Simulation summary

1. bilayer Nb2PdTe6: r2SCAN+rVV10 normal stiffness 55.0 GPa/nm, shear stiffness 22.0 GPa/nm, gap between the layers' outermost nuclei 2.60 Å
2. MgO(100) (Fm-3m) on a ZnIn2Se4(100) (I-4) substrate: r2SCAN+rVV10 with HSE06 band edges valence offset (film less substrate) 0.683 eV, conduction offset (film less substrate) 5.56 eV
3. GaAs0.3125Sb0.6875/In0.1875Al0.6875Ga0.125As heterojunction on a (001) In0.232Ga0.768As substrate: HSE06+SOC electron barrier from the first layer into the second 0.0615 eV, hole barrier from the first layer into the second 1.13 eV, computed first layer's gap 0.731 eV, computed second layer's gap 1.93 eV
4. WS2(0001) (P63/mmc) on an Al4CO4(010) (Cmc21) substrate: r2SCAN+rVV10 with HSE06 band edges valence offset (film less substrate) 2.91 eV, conduction offset (film less substrate) -0.792 eV
5. LuMg(100) (Pm-3m)/GaN(10-10) (P63mc) stack, fit 2: r2SCAN+rVV10 (remark: this method failed a lab check: work of separation) work of separation 2.90 J/m²
6. Pt(100) (Fm-3m)/NaF(100) (Fm-3m) stack: r2SCAN+rVV10 with HSE06 band edges (remark: this method failed a lab check: a barrier's change between two metals on one substrate) electron barrier 4.52 eV, hole barrier 4.31 eV
7. Pnma Ru4Si3(001) on P63mc AlN(10-10): r2SCAN+rVV10 with HSE06 band edges (remark: this method failed a lab check: a barrier's change between two metals on one substrate) electron barrier 2.70 eV, hole barrier 2.95 eV
8. Fm-3m YH2(111) on Fm-3m SrS(100): r2SCAN+rVV10 with HSE06 band edges (remark: this method failed a lab check: a barrier's change between two metals on one substrate) electron barrier 0.388 eV, hole barrier 3.03 eV